Computed values

We ran PBEsol on ordered Ge0.25Si0.75O2 (space group P312) and found that its energy difference ΔE with respect to the P3 ordered configuration is 0.071 meV per atom.